barium copper oxide Ba2CuO3 (Immm, orthorhombic) by r2SCAN+U → bulk modulus 91 GPa
(001)-oriented O3SbSc surface (Pnma, orthorhombic) by r²SCAN → ionization potential 5.41 eV
Sr3P4O13 (P-1) by r²SCAN → formation energy -2.89 eV/atom
Co5Pt4 intermetallic (C2/m, monoclinic) by r²SCAN → volume 13.1 Å³/atom
AgVMoS4 (Cmcm) by r2SCAN+rVV10 → volume 18.3 Å³/atom
Co3Ni5 intermetallic (P-6m2, hexagonal), (0001) surface plane, slab: large by r²SCAN → adsorption energy of H2O by r2SCAN -0.53 eV, adsorption energy of NH3 by r2SCAN -0.93 eV, adsorption energy of H2O less that of NH3 by r2SCAN 0.40 eV
CaSi6Te18Y5 (P1, triclinic) by r2SCAN+rVV10 → formation energy -0.86 eV/atom
AgAlO2 (P63/mmc) by HSE → theoretical least direct gap 4.09 eV, theoretical band gap with spin-orbit coupling 2.87 eV, density 6.28 g/cm³, energy above competing phases -32 meV/atom [experimental value: AgAlO2 (β, cristobalite type): band gap = 2.95 eV]